Calculated properties

Calculations on substitutional Hf at the Si site 2.1 Å below the Ru/Si-terminated CsCl-type RuSi(110) surface with RPBE on rescaled rev-vdW-DF2 geometries (remark: the same calculation in rev-vdW-DF2 missed its lab check on pure metals) yield a Hf_Si defect formation energy with chemical potentials from solid Hf and solid Si of -0.41 eV and an E_seg (vs. equivalent site 4.2 Å deep, negative when this site is preferred) of -0.13 eV.